Calculated properties

Ge4STe3 in C2/m; PET-OMat-S (machine-learned potential) (remark: without LO-TO splitting); highest Γ-point phonon frequency: 164 cm-1
YPd2Ge2 in I4/mmm, +1% [100] uniaxial strain; GAM; lowest optical phonon frequency at Γ (imaginary shown as negative): 100.3 cm-1